Simulation summary

lanthanum ruthenium indium silicide (La2Ru6InSi3) in Pmm2 by RPBE => DOS within ~0.4 eV of E_F 0.813 states/eV per atom
tin zinc oxide (SnZnO2) in P4mm by LDA => DOS within ~0.4 eV of E_F 0.111 states/eV per atom
tungsten molybdenum carbide (WMo5C6) in Amm2, -0.5% strain applied along the [001] axis by PBE => DOS within ~0.4 eV of E_F 0.212 states/eV per atom
chromium hafnium niobium nitride (CrHf4NbN6) in P-3m1 by LDA => DOS within ~0.4 eV of E_F 0.325 states/eV per atom, electron spin polarization in an energy window around E_F -8.65 %, maximum local spin moment 1.670 Bohr magnetons
titanium niobium vanadium oxide (Ti2NbVO8) in Pmmm, -1% (001) biaxial strain by PBE => DOS within ~0.4 eV of E_F 0.412 states/eV per atom, electron spin polarization in an energy window around E_F 58.40 %, maximum local spin moment 1.057 Bohr magnetons, E_strain 3.924 meV/atom, average in-plane stress (tensile positive) -5.682 GPa
Ir5Rh in Pmm2 by PBE => DOS within ~0.4 eV of E_F 1.302 states/eV per atom
Hf2S2SeTe in Pm, -1.5% strain applied along the [010] axis by PBE+D3(BJ) (remark: doubtful: the average over energy may be far from the value at the Fermi level itself, and can even change the other way) => DOS within ~0.4 eV of E_F 0.333 states/eV per atom
CsCl-type HgMn by LDA (VWN) => DOS within ~0.4 eV of E_F 0.662 states/eV per atom, maximum local spin moment 3.705 Bohr magnetons [lab value: ordered moment 3.7 μB (powder, for Mn, neutron diffraction)]
Co9Cu5 intermetallic in P3m1 by r²SCAN => DOS within ~0.4 eV of E_F 0.667 states/eV per atom, electron spin polarization in an energy window around E_F -58.76 %, maximum local spin moment 1.901 Bohr magnetons
Li2CSe3 in P63/mcm by PBEsol => DOS within ~0.4 eV of E_F 0.193 states/eV per atom
strontium molybdenum oxide (Sr3Mo2O7) in I4/mmm, with the lattice vectors of Sr3V2O7 by PBEsol => DOS within ~0.4 eV of E_F 0.336 states/eV per atom
Ga-I by r²SCAN => DOS within ~0.4 eV of E_F 0.192 states/eV per atom
Fe9CoPd2 intermetallic in P4/mmm, +1.5% (001) biaxial strain, out-of-plane dimension fixed by PBEsol => DOS within ~0.4 eV of E_F 0.846 states/eV per atom, electron spin polarization in an energy window around E_F -50.04 %, maximum local spin moment 2.844 Bohr magnetons, average in-plane stress (tensile positive) 5.798 GPa
Co3NiSi8 in Pmmm by PBE (remark: doubtful: the average over energy may be far from the value at the Fermi level itself, and can even change the other way) => DOS within ~0.4 eV of E_F 0.264 states/eV per atom
Mo2Nb2SSe7 in P3m1 by LDA => DOS within ~0.4 eV of E_F 0.392 states/eV per atom
lautite (CuAsS) by LDA => DOS within ~0.4 eV of E_F 0.103 states/eV per atom
molybdenum telluride (MoTe2) in P21/m, -2.4% (001) biaxial strain, out-of-plane dimension fixed by PBE+D3(BJ) => DOS within ~0.4 eV of E_F 0.358 states/eV per atom, average in-plane stress (tensile positive) -5.023 GPa
Ni4GeSi in Pmmn, +1.6% uniaxial strain along [010] by r²SCAN => DOS within ~0.4 eV of E_F 0.500 states/eV per atom, E_strain 2.332 meV/atom, longitudinal stress in uniaxial tension (+) or compression (−) 4.163 GPa
platinum nickel silicide (PtNiSi2) in Pmc21 by SCAN (remark: doubtful: the average over energy may be far from the value at the Fermi level itself, and can even change the other way) => DOS within ~0.4 eV of E_F 0.276 states/eV per atom
hafnium titanium nitride (HfTi5N6) in P-1, -1.2% (100) biaxial strain by PBE (remark: doubtful: it relaxed to a cell whose proportions differ from the given one's by over 8%) => DOS within ~0.4 eV of E_F 0.402 states/eV per atom, E_strain 5.771 meV/atom, average in-plane stress (tensile positive) -8.134 GPa
CaMg4Y intermetallic in P-6m2, +1.6% (0001) biaxial strain by WC => DOS within ~0.4 eV of E_F 0.835 states/eV per atom, E_strain 3.321 meV/atom, average in-plane stress (tensile positive) 1.243 GPa
tantalum tungsten molybdenum silicide (Ta2WMoSi8) in Cmm2 by PBEsol => DOS within ~0.4 eV of E_F 0.248 states/eV per atom
barium iron tin oxide (Ba2FeSnO6) in Cmmm by PBE => DOS within ~0.4 eV of E_F 0.103 states/eV per atom, maximum local spin moment 3.373 Bohr magnetons, relative energy E_rel (reference: P4/mmm structure) -2.62 meV/atom
tantalum tungsten boride (TaWB4) in P-6m2 by SCAN => DOS within ~0.4 eV of E_F 0.219 states/eV per atom